First-principles data

crystal; space group; system; theory; remark; enthalpy of formation [eV atom⁻¹]; experiment
Bi2S3; P31c; -; r²SCAN; doubtful: it includes the strain energy of another functional's geometry; -0.33; Bi2S3 (Pnma): formation enthalpy -143 kJ/mol, or -0.296 eV/atom (298 K)
CrCo3Te4Br4; P1; -; rVV10; -; -0.40; -
Y4InS3; I4/mmm; -; MS0; -; -1.71; -
HfTiSnS6; R3; -; PET-OMat-S+D3(BJ) (machine-learned potential); -; -1.15; -
Sr3SiO5; P4/ncc; -; r²SCAN; -; -3.22; -
Mn3Fe6Co2Ni4; P-1; -; GGA-PBEsol; doubtful; 0.01; -
Ta3AlC; Cmcm; -; GGA-PBEsol; -; -0.48; -
TaMoRuCoRh4; Amm2; -; SOGGA; -; -0.33; -
In3GaAl2AsP5; Cm; -; GGA-PBEsol; -; -0.33; -
TiTe4; P4/mcc; -; LDA; doubtful: it includes the strain energy of another functional's geometry; -0.42; -
SrMoW5S8; P1; -; r²SCAN; -; -0.87; -
ordered PbTe0.5Se0.5; Pmmm; -; HSE; -; -0.52; -
YAuO2; R-3m; -; r²SCAN+D3(BJ); -; -2.46; -
MnAuZn2; I-4m2; -; GGA-PBEsol; -; -0.05; -
Na2CdBrCl3; Amm2; -; GGA-PBEsol; -; -1.51; -
Zr6Zn5In; Immm; -; SevenNet-l3i5 (machine-learned potential); -; -0.28; -
Be2SnGeP4; I-4; -; r²SCAN; -; -0.31; -
BaCa3Au2O4Cl2; Pm; -; r²SCAN; -; -2.32; -
Mn6Fe3CoNi2; Cm; -; MACE-MPA-0 (machine-learned potential); -; 0.04; -
Tl4InBr5; I4/m; -; GGA-PBEsol; -; -0.84; -
Ti3Mo2Si3C8; P3m1; -; rev-vdW-DF2; doubtful: it includes the strain energy of another functional's geometry; 0.05; -
Mg4Zn2S4TeSe; Cm; -; r²SCAN; -; -1.31; -
Y8FeGa2; C2/m; -; LDA; doubtful: it includes the strain energy of another functional's geometry; -0.19; -
Sb2STe2; Pm; 2D slab, 1 layer; r²SCAN+D3(BJ); -; -0.12; -